Simulation summary

| Crystal | Symmetry | System | Method | Result |
|---|---|---|---|---|
| Co | P63/mmc | step along [-12-10] on the (10-10) surface, unreconstructed, terrace ending in a close pair of planes, one layer high, from the vicinal (30-31) surface with terraces 11.9 Å wide, second lowest-energy edge termination in PBEsol, whose least coordinated atom is Co with 6 neighbours, mean over the Co atoms with 8 neighbours within 2.92 Å | PBEsol | outward relaxation perpendicular to the vicinal surface relative to the bulk-terminated position -0.07 angstrom; average change from bulk in the lengths of bonds to neighboring atoms -1.3 %; ε$_{d}$ − E$_{F}$ (occupied states only) -2.06 eV; atomic moment μ$_{at}$ 1.77 Bohr magnetons |
| CuAl$_{2}$ | #140 | (100) facet, C16 structure, 18.0 Å slab, relaxed in the 1×1 cell, a cut that shares one atomic plane's atoms between the two sides, with Al outermost on both sides, on one of the slab's two faces, for the Al atom 0.78 Å below the outermost atom | r2SCAN | vertical shift from the bulk lattice site (positive towards the vacuum) -0.02 angstrom; magnitude of the lateral shift from the unrelaxed bulk position 0.07 angstrom; QTAIM atomic charge 0.69 e; closest Al-Cu contact 2.554 angstrom |